First-principles data

At the DFT-r2SCAN level, AuPt(11-20) (P-6m2) (5.6 Å thick film) shows a surface energy per unit area of 1.52 J m-2.
At the MACE-MPA-0 (machine-learned potential) level, CaCO(100) (I4mm) (7.2 Å thick film) shows a surface energy per unit area of 0.88 J m-2.
According to DFT-PBEsol, L12 Cu3Al(111) (4.3 Å thick film) (remark: doubtful: it includes the strain energy of another functional's geometry) has a surface energy per unit area of 1.84 J m-2.
According to DFT-PBE, the (100) surface of LaAgOS (P4/nmm) (4.1 Å film) has a surface energy per unit area of 0.62 J m-2.
At the PW91 level, the (001) surface of Au (Im-3m) (8.3 Å film) (remark: doubtful: it includes the strain energy of another functional's geometry) shows a surface energy per unit area of 1.03 J m-2. In experiments on Au (Fm-3m), the mean surface energy is 1.41 J/m² (near melting point).
At the SevenNet-l3i5 (machine-learned potential) level, PtCoFe2(001) (Cmcm) (6.1 Å thick film) shows a surface energy per unit area of 2.18 J m-2.
At the r2SCAN+rVV10 level, the (010) surface of HfTiN2 (Pmmn) (8.7 Å film) (remark: doubtful: it includes the strain energy of another functional's geometry) shows a surface energy per unit area of 1.95 J m-2.
According to PW91, ordered CoGe0.5Si0.5(100) (P21) (13.6 Å thick film) (remark: doubtful: it includes the strain energy of another functional's geometry) has a surface energy per unit area of 1.46 J m-2.
According to PET-OMat-S (machine-learned potential), the (0001) surface of β-Si3N4 (P63/m) (4.4 Å film) has a surface energy per unit area of 2.82 J m-2. Experimentally, Si3N4 (phase not stated) has a mean surface energy of 1.8 J/m² (powder, clean, not oxidised).
According to DFT-PBEsol, CdLi(10-10) (R-3m) (3.5 Å thick film) has a surface energy per unit area of 0.66 J m-2.
At the DFT-PBEsol level, NiCoSi2(010) (Pmc21) (17.3 Å thick film) shows a surface energy per unit area of 3.29 J m-2.
At the rigid-ion Morse (force field) level, Li2GeO3(110) (Cmc21) (9.5 Å thick film) shows a surface energy per unit area of 0.86 J m-2.
According to DFT-PBE, the (11-20) surface of WC-type MoN (P-6m2) (5.7 Å film) has a surface energy per unit area of 1.84 J m-2.
According to DFT-r2SCAN, Al(10-11) (R-3m) (17.5 Å thick film) has a surface energy per unit area of 0.76 J m-2. In the lab, Al (Fm-3m) shows a mean surface energy of 0.98 J/m² (crystal-vapor).
According to DFT-PBE, TiHfSbP(11-20) (P63mc) (9.3 Å thick film) has a surface energy per unit area of 1.52 J m-2.
According to PET-OMAD-S (machine-learned potential), the (100) surface of CaBe2Ge2 (P4/nmm) (6.0 Å film) has a surface energy per unit area of 0.98 J m-2.